Simulation summary

rev-vdW-DF2 predicts that a single Sb-for-Si substitution in the terminating Si plane of CoSi<sub>2</sub>(111) has a height of Sb relative to the top atomic plane of the clean surface of 0.58 Å, a distance of Sb from the ideal lattice position of 0.58 Å, a shortest d(Sb–Co) of 2.53 Å, a shortest d(Sb–Si) of 2.98 Å, a partial charge on Sb from Bader analysis of 0.28 e and a Δr<sub>max</sub> (host atoms) of 0.05 Å. rev-vdW-DF2 predicts that substitutional Sb at the Ni site 4.2 Å below the Al/Ni-terminated NiAl(110) surface has a height of Sb relative to the top atomic plane of the clean surface of -3.98 Å, a distance of Sb from the ideal lattice position of 0.18 Å, a shortest d(Sb–Al) of 2.66 Å, a shortest d(Sb–Ni) of 2.73 Å, a partial charge on Sb from Bader analysis of -1.19 e and a Δr<sub>max</sub> (host atoms) of 0.40 Å.